We ran r²SCAN on CuScSi (P6_3mc) and found that its reflectivity for light of wavelength 450 nm is 48 %, its reflectivity for light of wavelength 550 nm is 57 %, its reflectivity for light of wavelength 633 nm is 61 % and its reflectivity for light of wavelength 650 nm is 61 %.

We ran r²SCAN on PtIr2Sc4 (R-3m) and found that its reflectivity for light of wavelength 450 nm is 41 %, its reflectivity for light of wavelength 550 nm is 59 %, its reflectivity for light of wavelength 633 nm is 59 % and its reflectivity for light of wavelength 650 nm is 58 %.